r2SCAN+rVV10 gives a free-standing TiO₂(101) thin film (rutile, P42/mnm, 2 cation layers) (no adsorbates) (remark: not checked against measurements; these methods wrongly put other TiO2 phases below rutile) an energy relative to the bulk rutile (P42/mnm) phase of 1018.3 meV per cation.